Task: estimate the rVV10 result for ordered In0.5Ga0.5S0.25Se0.75 (Pm).
Answer: bulk modulus 29 GPa